Simulation summary

According to r²SCAN, iron on the cobalt site (site 3 of 3) in RuCoAl₂ [P4mm, no. 99] (1/12 substitution) has a D(E) averaged from about 0.4 eV below to about 0.4 eV above EF of 0.551 states/eV per atom. According to r2SCAN+rVV10, Ru₃CuAl₄ [P4/mmm, no. 123] has a D(E) averaged from about 0.4 eV below to about 0.4 eV above EF of 0.386 states/eV per atom. According to vdW-DF2, phosphorus on the nitrogen site (site 4 of 4) in ordered Ta₀.₇₅Nb₁.₂₅CN [Cm, no. 8] (1/12 substitution) has a D(E) averaged from about 0.4 eV below to about 0.4 eV above EF of 0.406 states/eV per atom. According to HSE06, a neutral vacancy on the manganese sublattice in MnAu₇ [I4/mmm, no. 139] (32-atom supercell) has a D(E) averaged from about 0.4 eV below to about 0.4 eV above EF of 0.255 states/eV per atom, a degree of spin polarisation around EF of -3.19 %, a total spin magnetic moment of the cell of 4.825 μB and a maximum spin magnetic moment on a single atom of 4.628 μB. According to HSE06, LaIn2S4 [Cmmm] has a D(E) averaged from about 0.4 eV below to about 0.4 eV above EF of 0.132 states/eV per atom. At the PBEsol+D3(BJ) level, LaB₂C₂ [P4/mbm, no. 127] shows a D(E) averaged from about 0.4 eV below to about 0.4 eV above EF of 0.192 states/eV per atom. According to optB88-vdW, germanium on the indium site (site 1 of 2) in In₃Te₄ [R3̄m, no. 166] (1/12 substitution) has a D(E) averaged from about 0.4 eV below to about 0.4 eV above EF of 0.249 states/eV per atom. According to optB88-vdW, bismuth on the tin site in YIn₂SnSe₄ [P2/m, no. 10] (1/4 substitution) has a D(E) averaged from about 0.4 eV below to about 0.4 eV above EF of 0.244 states/eV per atom. According to GGA-PBEsol, tantalum on the tungsten site in WZnAl₂ [I4̄m2, no. 119] (1/9 substitution) has a D(E) averaged from about 0.4 eV below to about 0.4 eV above EF of 0.226 states/eV per atom. According to GGA-PBEsol, vanadium on the molybdenum site in IrMoO₅ [Amm2, no. 38] (1/4 substitution) (remark: doubtful: the average over energy may be far from the value at the Fermi level itself, and can even change the other way) has a D(E) averaged from about 0.4 eV below to about 0.4 eV above EF of 0.278 states/eV per atom. According to BEEF-vdW, niobium on the zirconium site in ZrIrPtZn [I4̄m2, no. 119] (1/8 substitution) has a D(E) averaged from about 0.4 eV below to about 0.4 eV above EF of 0.351 states/eV per atom. According to HSE06, YIrInGa₄ [P4/mmm, no. 123] has a D(E) averaged from about 0.4 eV below to about 0.4 eV above EF of 0.241 states/eV per atom. At the MS-B86bl level, Ta substituting for Zr (site 1 of 2) in Zr4ZnGaC2 [P-6m2] (1 in 16) shows a D(E) averaged from about 0.4 eV below to about 0.4 eV above EF of 0.530 states/eV per atom. At the GGA-PBEsol level, ruthenium on the titanium site in orthorhombic LaTiO₃ [Pnma, no. 62] (1/8 substitution) (remark: doubtful: two programs disagree under PBEsol) shows a D(E) averaged from about 0.4 eV below to about 0.4 eV above EF of 0.450 states/eV per atom, a total spin magnetic moment of the cell of 2.508 μB and a maximum spin magnetic moment on a single atom of 0.289 μB. According to r²SCAN, a neutral vacancy on the tin sublattice in HfNi₆Sn [P4/mmm, no. 123] (32-atom supercell) has a D(E) averaged from about 0.4 eV below to about 0.4 eV above EF of 0.854 states/eV per atom. At the HSE06 level, a neutral Ti-on-Sn antisite in Ti4AlSnC2 [P-6m2] (32-atom cell) shows a D(E) averaged from about 0.4 eV below to about 0.4 eV above EF of 0.385 states/eV per atom. At the GGA-PBEsol level, hafnium on the scandium site in ScCu₂Al₃ [P6/mmm, no. 191] (11.1% Hf-doped) shows a D(E) averaged from about 0.4 eV below to about 0.4 eV above EF of 0.319 states/eV per atom. According to HSE06, Fr2KAgF6 [Fm-3m] (remark: doubtful: the average over energy may be far from the value at the Fermi level itself, and can even change the other way) has a D(E) averaged from about 0.4 eV below to about 0.4 eV above EF of 0.552 states/eV per atom. According to r²SCAN, W substituting for Ta (14-fold site) in Ta3Cu2 [I4/mmm] (16.7% W) has a D(E) averaged from about 0.4 eV below to about 0.4 eV above EF of 0.489 states/eV per atom. At the OFR2 level, cadmium on the aluminum site in CaMgAl₄ [F4̄3m, no. 216] (6.25% Cd-doped) shows a D(E) averaged from about 0.4 eV below to about 0.4 eV above EF of 0.507 states/eV per atom. According to r²SCAN, Ti₂Nb₄Ni₉ [Cm, no. 8] has a D(E) averaged from about 0.4 eV below to about 0.4 eV above EF of 0.902 states/eV per atom and an E_mix (ref. Ti₂Ni₃ and Nb₂Ni₃, both C2/m) of 1.525 meV/atom. At the GGA-PBEsol level, gallium on the boron site in AlB2-type YbB₂ (1/36 substitution) (remark: doubtful) shows a D(E) averaged from about 0.4 eV below to about 0.4 eV above EF of 2.969 states/eV per atom. At the HSE06+D3(BJ) level, a neutral vacancy on the vanadium sublattice (next to 3 S and 3 Se) in WVS₃Se [P3m1, no. 156] (36-atom supercell) (remark: doubtful: the cells may differ in a second way, such as a distortion that only some of them made, so their differences needn't come from the stated change) shows a D(E) averaged from about 0.4 eV below to about 0.4 eV above EF of 0.137 states/eV per atom, a degree of spin polarisation around EF of 36.37 % and a total spin magnetic moment of the cell of 3.923 μB. At the OFR2 level, zirconium on the hafnium site in Hf₂NbPd₉ [P4/mmm, no. 123] (1/4 substitution) shows a D(E) averaged from about 0.4 eV below to about 0.4 eV above EF of 0.792 states/eV per atom.